Compound  Space group  Functional  Remark  ΔH_f [eV/atom]
Pb2S6Ti  P-3m1, trigonal  PET-MAD-S 1.6 (machine-learned potential)  doubtful: it includes the strain energy of another functional's geometry  -0.53